{"formula": "Al2U", "sg": "Fd-3m", "xc": "PBEsol", "unit-cell parameter a [angstrom]": 7.611, "crystallographic density Dx [g cm⁻³]": 8.799, "average distance from each atom to its closest neighbor [angstrom]": 2.846, "shortest Al–neighbor distance in the first coordination shell [angstrom]": 2.691, "maximum distance from Al to its first-shell neighbors [angstrom]": 2.691, "experimental value": "a = 7.8 Å (Cu2Mg type (C15)), density 8.138 g/cm³ (face-centered cubic)"}